At the r²SCAN level, Sc8SbTe3 (Pm) shows a heat of formation of -0.9 eV per atom.
According to r²SCAN, Tb₂Co₂Al (Immm, #71) has a total mag. moment w/o 4f contribution of 0.00 μB per formula unit.
At the r²SCAN level, Sc4Pd7Ge6 (Im-3m) shows a magnitude of e²qQ/h at the Ge site of 19.7 MHz and a highest nuclear quadrupole resonance frequency of germanium of 3.29 MHz.
At the r²SCAN level, Ti₆In₂N (I4/mmm, #139) shows a cell volume per atom of 16 Å3/atom.
According to r²SCAN, PtZnSi (Pnma, #62) has a mean Bader charge on platinum atoms of -1.52 e, a mean Bader charge on zinc atoms of 0.48 e and a mean Bader charge on silicon atoms of 1.04 e.
At the r²SCAN level, SrBiO₂Cl (Cmcm, #63) shows a pressure derivative of the band gap of 12.1 meV/GPa, a computed dE_g/d ln V of -0.50 eV, a computed logarithmic volume derivative of the minimum direct bandgap of -2.02 eV and an incompressibility K of 41.7 GPa.
According to r2SCAN+rVV10, La2YAs2 (P4/mbm) has a main component Vzz of the EFG tensor at As of -0.76 ×10²¹ V/m², an asymmetry parameter η of the As EFG tensor of 0.94, a magnitude of e²qQ/h at the As site of 5.75 MHz and a highest nuclear quadrupole resonance frequency of arsenic of 3.27 MHz.
At the r²SCAN level, V₆Mo (R3̄, #148) shows a volume-normalised absorption cross-section of a small spherical particle in water over 400–700 nm of 11 μm²/μm³ and a volume-normalised absorption cross-section of a small spherical particle in water over 700–1350 nm of 5.2 μm²/μm³.
According to r²SCAN, Y₄C₂BiS (P6̄m2, #187) has an Im ε_inter at ħω = 3 eV of 6.5 and an Im ε_inter at ħω = 5 eV of 8.0.
According to r²SCAN, LiTlY₂S₄ (Cmcm, #63) has an E_hull of 26 meV atom⁻¹, a cohesive energy (E_coh) of 4.87 eV per atom, a ρ of 4.56 g/cm³ and a formation enthalpy with spin-orbit coupling of -1.881 eV per atom.
At the r²SCAN level, TmIr3B2 (P6/mmm) shows an Im ε_inter at ħω = 3 eV of 18 and an Im ε_inter at ħω = 5 eV of 9.4.
At the HSE level, ScGeNbO₆ (P4₂nm, #102) shows a computed direct band gap of 3.65 eV and a computed band gap including spin-orbit coupling of 3.65 eV.